Calculated properties

We ran mBEEF on an As atom occupying a Ge lattice site (site 3 of 3) in triclinic CaGe2O5 (1 in 8) (remark: doubtful: it includes the strain energy of another functional's geometry) and found that its ΔE_sub is 3.0 eV. We ran HSE on the (100) surface of NbWMo2 (Immm) (7.9 Å film) (remark: doubtful: it includes the strain energy of another functional's geometry) and found that its surface energy per unit area is 3.8 J/m^2. We ran r2SCAN+rVV10 on the (110) surface of MnRh2Ga (Fm-3m, no. 225) (6.3 Å film) and found that its surface energy per unit area is 2.3 J/m^2. When the (001) surface of H2InPO5 (P-1) (13.0 Å film) is calculated with HSE, the ionization energy is 8.4 eV. We ran HSE on BaRh2Zn (R-3m, no. 166) and found that its elastic modulus C33 is 116.0 GPa, its elastic modulus C44 is 8.95 GPa and its ν (Hill average) is 0.336. We ran TM on Zr3NiIrPdAl3 (P-6, no. 174) and found that its theoretical band-gap energy is 0.0 eV. We ran r²SCAN on the (110) surface of TiWMoAl (F-43m, no. 216) (4.4 Å film) and found that its surface energy per unit area is 2.3 J/m^2. When a (10-10) slab of Mg3Sc3Pd2Au (about 12 Å thick (on the ordered crystal's own axes), with Cd for the outermost Mg) is calculated with GAM, the theoretical band-gap energy is 0.0 eV. When the neutral Rh self-interstitial in La2YRh4Sb3 (P-4m2, no. 115) (30-atom cell) is calculated with r²SCAN, the electronic DOS in a window of about ±0.4 eV centered on the Fermi energy is 0.635 states/eV per atom. When ordered Mg0.25Zn0.75WN2 (C2/m, no. 12) is calculated with GGA-PBEsol, the E_form is -0.6 eV per atom. We ran r²SCAN on the (110) surface of FeAuSb4 (P2/m, no. 10) (9.4 Å film) and found that its surface energy per unit area is 0.6 J/m^2. When the (001) surface of WCr2 (I4/mmm) (13.2 Å film) is calculated with SCAN+rVV10 (remark: doubtful: it includes the strain energy of another functional's geometry), the surface energy per unit area is 3.1 J/m^2. When the (110) surface of LiTlSe2 (I-42d, no. 122) (6.3 Å film) is calculated with HSE, the theoretical band-gap energy is 2.1 eV. When the (101) surface of Co3Pt2Al (P4/mmm) (10.4 Å film) is calculated with BLYP, the work function φ is 4.1 eV. We ran r²SCAN on Y5PtZn4 (P4/mmm, no. 123) and found that its mean atomic volume is 22 Å³/atom. When La substituting for Ba in Ba2TiRuO6 (I4/mmm) (1 in 6) is calculated with HISS, the total spin moment m_s of the cell is 5 Bohr magnetons and the largest atomic spin magnetic moment is 1.324 Bohr magnetons. We ran r²SCAN on the (10-10) surface of Mg6PtGa2 (P-62m, no. 189) (20.1 Å film) and found that its avg. NN distance r_NN is 2.770 angstrom, its film thickness measured between the outermost atomic centers is 18.10 angstrom and its shortest interatomic distance is 2.647 angstrom. When the (11-20) surface of SrHfB2C2 (P-3m1) (8.9 Å film) is calculated with r²SCAN, the theoretical band-gap energy is 0.0 eV. We ran HSE03+SOC on the (100) surface of CaMgGe (Pnma, no. 62) (7.4 Å film) and found that its ionization energy is 2.1 eV. We ran HSE12 on the (10-10) surface of Sc3Pt2Ga3 (P-62m, no. 189) (12.2 Å film) (remark: doubtful: it includes the strain energy of another functional's geometry) and found that its surface energy per unit area is 1.7 J/m^2. We ran GGA-PBEsol on YNi4Si (Cmmm, no. 65) and found that its mean atomic volume is 13 Å³/atom. We ran r2SCAN+rVV10 on neutral Se on the Te site in MgCd2Se2Te (P3m1, no. 156) (24-atom cell, from the pure elements) (remark: doubtful: it includes the strain energy of another functional's geometry) and found that its formation energy E_f is -0.5 eV. When the (110) surface of WAlO4 (C2/m, no. 12) (14.5 Å film) is calculated with MS0, the electron affinity is 4.5 eV. We ran HSE on a Cs atom occupying a Rb lattice site in alpha-RbN3 (1 in 8) and found that its ΔE_sub is 0.0 eV. We ran r²SCAN on V4Ru8Ga3Si (Pmmm) and found that its D_calc is 9.790 g/cc, its avg. NN distance r_NN is 2.574 angstrom, its a is 5.956 angstrom, its unit-cell parameter b is 5.956 angstrom, its lattice constant c is 5.974 angstrom and its avg. distance from Ga to its 8 NNs is 2.586 angstrom. When the (11-20) surface of InGa3P3As (R3m) (5.9 Å film) is calculated with HSE, the avg. NN distance r_NN is 2.388 angstrom, the film thickness measured between the outermost atomic centers is 4.886 angstrom and the shortest interatomic distance is 2.322 angstrom. We ran r²SCAN on Hf3ZrTi2N6 (P1, no. 1) and found that its a is 3.153 angstrom, its unit-cell parameter b is 6.285 angstrom and its lattice constant c is 7.051 angstrom. When the (100) surface of PbB2Se4 (I422, no. 97) (11.1 Å film) is calculated with HSE, the ionization energy is 6.0 eV. When the (100) surface of PtZn3 (Pmmn, no. 59) (8.7 Å film) is calculated with optB88-vdW, the work function φ is 4.6 eV. When an As atom occupying a N lattice site in Hf2ZrAgN (P2/m, no. 10) (1 in 6) is calculated with GGA-PBEsol, the ΔE_sub is 5.6 eV. When Ti substituting for W in W2C (P-31m) (1 in 18) is calculated with HSE, the electronic DOS in a window of about ±0.4 eV centered on the Fermi energy is 0.408 states/eV per atom. When the (110) surface of V2Se3 (P-1) (8.0 Å film) is calculated with GGA-PBEsol (remark: not the ground state), the work function φ is 4.8 eV.